Crystal & Theory & Shortest adatom–Al bond length at the global-minimum site [Å] & Adatom z coordinate at its ground-state site, with the clean surface's topmost atom at z = 0 [Å] & abs(μ_spin) on the adatom (Hirshfeld, lowest site) [Bohr magnetons] & hcp−fcc hollow-site energy difference [eV] \\
\hline
a single Mn adatom on Al(111) & r2SCAN+rVV10 & 2.63 & 2.02 & 4.75 & -0.030 \\